Simulation summary

Within r2SCAN, a Re dopant on a Bi site (Re_Bi) in Bi2Ge3O9 (P6_3/m) (1-in-4 replacement) is found to have a net spin moment of the cell of 2 μB.